thermal ALD of TiSi on TiSi(210) with Si termination (lattice axes b < c < a), Ti(N(CH<sub>3</sub>)<sub>2</sub>)4 then SiH<sub>3</sub>Cl (doses: 10 Pa for 2 s then 100 Pa for 10 s, with 5 s purges) was studied in a mean-field microkinetic model on optB88-vdW//rev-vdW-DF2 (worse than guessing on published processes) (remark: this model missed its lab check; growth from the precursor alone may be false; the model has no sink for the precursor's carbon, so any that stays limits growth; saturation is unsure, as dense layers rebuild the surface; no growth of TiSi, with solid SiC favoured; that may be false, as this functional puts deposition too far uphill; the precursor alone deposits more if its residues can form a compound; not yet steady), where its net Si gain per ALD cycle at a substrate temperature of 300 °C equals 0.013 atoms/nm² and its net Ti gain per ALD cycle at a substrate temperature of 300 °C equals 0.0064 atoms/nm².